* O vacancy in a TiN(001)/monoclinic HfO2(010)/TiN(001) stack, in m-HfO2, 6.9 Å from the outermost atomic plane of the electrode at interface 2, coordinated by 4 Hf, 9.4×10¹³ cm⁻²: r²SCAN (remark: one site in one model; not checked against measurements) defect formation energy at the electrode Fermi level, referenced to O2 molecules 6.68 eV, scavenging energy to move this site's O into the electrode (negative if favourable), on an inner site of the electrode's N, which is pushed towards the interface or into it 6.77 eV, oxygen scavenging energy of this site, with the O filling an existing N vacancy of the electrode (negative = favorable) 2.12 eV, O transfer energy from this site to the nearer interface (negative = favourable) 0.81 eV